r²SCAN gives TaVMoRu (P4mm) an Im ε_inter at ħω = 0.5 eV of 61, an Im ε_inter at ħω = 0.75 eV of 43, an Im ε_inter at ħω = 1 eV of 40, an Im ε_inter at ħω = 1.25 eV of 63, an Im ε_inter at ħω = 1.5 eV of 60 and an Im ε_inter at ħω = 2 eV of 35.